K1 La2 O6 Ta1 (C2/m) was studied in HSE06 hybrid DFT, where its unit-cell edge length a equals 12.77 Å, its unit-cell parameter b equals 5.790 Å and its lattice constant c equals 8.901 Å.